formula & symmetry & theory & result \\
\hline
Cu$_2$YPrO$_2$S$_2$ & P4mm & r2SCAN meta-GGA & volume 16 Å³ per atom \\
BaPdSe$_2$O$_6$ & C2/c & r2SCAN shifted to the HSE06 gap & onset of direct absorption at 1 per μm 3.86 eV; theoretical onset above band gap 0.45 eV; onset of direct absorption at 10 per μm 5.48 eV; direct absorption at 589 nm 0.00 per μm; efficiency of an ideal solar cell 0.5 μm thick by direct absorption 0.2 % \\